With HSE06@PBE, we obtain for Mg2ZnO3 [P-6m2] (+2.4% uniaxial strain along [1-100]) a theoretical lowest direct band-gap energy E_dir of 4.027 eV. With WC, we obtain for orthorhombic Mg3PAs [Pmm2, No. 25] ((010) biaxial strain, ε = +3%) a theoretical lowest direct band-gap energy E_dir of 1.115 eV. With PBE, we obtain for tetragonal AlIn2ScN4 [P-42m, No. 111] (keeping the ScGa2AlN4 lattice) a theoretical lowest direct band-gap energy E_dir of 2.151 eV. With HSE06+D3(BJ), we obtain for 1T-SnSe2 ((0001) biaxial strain, ε = +2%) a theoretical lowest direct band-gap energy E_dir of 1.012 eV. As measured, unstrained SnSe2 (CdI2 type, P-3m1) has a smallest direct gap of 1.97 eV (single crystal, 77 K, allowed direct transitions, optical absorption edge). Calculations on monoclinic Sc3LiNa2S6 [P2/m, No. 10] with TASK yield a theoretical lowest direct band-gap energy E_dir of 0.836 eV. With PBEsol, we obtain for orthorhombic YLu2N3 [Immm, No. 71] (remark: doubtful: the gap is so narrow that the bands may be crossed or inverted) a theoretical lowest direct band-gap energy E_dir of 0.519 eV. Calculations on orthorhombic SnHfCa2O6 [Amm2, No. 38] with r2SCAN yield a theoretical lowest direct band-gap energy E_dir of 4.043 eV. Calculations on trigonal Al5BN6 [P3m1, No. 156] (at a pressure of 10 GPa) with PBE0@PBE yield a theoretical lowest direct band-gap energy E_dir of 6.676 eV. Calculations on rhombohedral KO3I with r2SCAN yield a theoretical lowest direct band-gap energy E_dir of 2.907 eV. Experiment gives KO3I (P1) an optical gap of 4.02 eV (single crystal, 298 K, optical absorption edge). With HSE03, we obtain for trigonal GeBi3SbSe7 [P3m1, No. 156] (remark: doubtful: the step to a band edge, which was taken from another method's bands, may not hold here) a theoretical lowest direct band-gap energy E_dir of 0.403 eV. Calculations on monoclinic TiSiO4 [P2, No. 3] with PBEsol yield a theoretical lowest direct band-gap energy E_dir of 4.043 eV. Calculations on a 2D sheet of Sc2Ge2Se5 (ε_biax = +2% in plane) with HSE06 yield a theoretical lowest direct band-gap energy E_dir of 1.191 eV.